compound & space group & system & theory & remark & result \\
\hline
MnIn$_{12}$ & Im$\bar{3}$ & - & GGA-PBEsol & - & net magnetic moment 0.3 μB per atom \\
Mg$_3$GeZn$_3$O$_7$ & R3m & - & r²SCAN & - & formation energy -2.0 eV per atom \\
LaPd$_2$Ga & P6$_3$/mmc & - & BLYP & - & volume 22 Å³ per atom \\
ZnHfO$_3$ & R$\bar{3}$ & - & WC & - & formation energy -2.8 eV per atom \\
PbSnZnSe3 & I4mm & at 3 GPa & v2-sregTM & doubtful: the average over energy may be far from the value at the Fermi level itself, and can even change the other way & density of states within about 0.2 eV of the Fermi level 0.114 states/eV per atom \\
Kr & Fm-3m & - & rVV10 & doubtful & hole mass (harmonic mean over directions) 1.606 m_e \\
NbV$_2$Sb & Cmcm & - & r²SCAN & - & volume 17 Å³ per atom \\
C$_8$H$_6$Se$_2$ & P2$_1$/c & at 3 GPa & PET-OMat-S+D3(BJ) (machine-learned potential) & - & volume 10 Å³ per atom \\